Computed values

At the r2SCAN+rVV10 level, monoclinic LaAgGeTe3 (#11) (T/K = 300) shows a frequency below which phonons contribute 50% of κL of 27 cm⁻¹ and a frequency below which phonons contribute 90% of κL of 94 cm⁻¹. At the r2SCAN+rVV10 level, grumiplucite (Bi2HgS4) (#12) (T/K = 300) shows a frequency below which phonons contribute 50% of κL of 26 cm⁻¹ and a frequency below which phonons contribute 90% of κL of 87 cm⁻¹. At the r2SCAN+U level, orthorhombic Ca2Fe2O7 (#74) (T/K = 300) shows a frequency below which phonons contribute 50% of κL of 78 cm⁻¹ and a frequency below which phonons contribute 90% of κL of 302 cm⁻¹. According to r2SCAN meta-GGA, orthorhombic CaZn2WN4 (#31) (T/K = 300) has a frequency below which phonons contribute 50% of κL of 54 cm⁻¹ and a frequency below which phonons contribute 90% of κL of 124 cm⁻¹. According to r2SCAN+rVV10, Ba3Zn2P4 (C2/m) (at 600 K) has a frequency below which phonons contribute 50% of κL of 42 cm⁻¹ and a frequency below which phonons contribute 90% of κL of 99 cm⁻¹. At the r2SCAN+rVV10 level, orthorhombic GeAsS (#52) (T/K = 300) shows a frequency below which phonons contribute 50% of κL of 37 cm⁻¹ and a frequency below which phonons contribute 90% of κL of 87 cm⁻¹. According to r2SCAN meta-GGA, HoBi2O4Cl (P4/mmm) (at 300 K) has a frequency below which phonons contribute 50% of κL of 61 cm⁻¹ and a frequency below which phonons contribute 90% of κL of 310 cm⁻¹. At the r2SCAN meta-GGA level, tetragonal Ti2Pt2AlSb (#122) (T/K = 300) shows a frequency below which phonons contribute 50% of κL of 51 cm⁻¹ and a frequency below which phonons contribute 90% of κL of 103 cm⁻¹.